Simulation summary

Ta₁₂GaGe₃ (space group #202) / MACE-MPA-0 (machine-learned potential) / V/N: 16.6 A^3/atom